DFT results

Calculations on the point defect S_O in c-diindium trioxide (charge +1, spin 1/2, about C1 symmetry, nucleus: In with 6 O at 2.11 to 2.33 Å, 4.58 Å from the atom with the most spin) with DD-PBE0 on HSE06 geometries (remark: this charge is never the stable one) yield a quadrupole coupling eQVzz/h of ¹¹⁵In of 129 MHz and a net spin on the atom (in its Voronoi cell) of 0.003 electrons. Calculations on the point defect Mn_Ga in monoclinic indium gallium zinc oxide (P2/m) (Ga and Zn ordered in rows, charge +1, spin 3/2, about Cs symmetry, nucleus: In with 6 O at 2.13 to 2.26 Å, 3.62 Å from the atom with the most spin, mean of 2 alike) with r2SCAN on HSE06 geometries (remark: the sign means little, as η is near 1) yield a quadrupole coupling eQVzz/h of ¹¹⁵In of -155 MHz.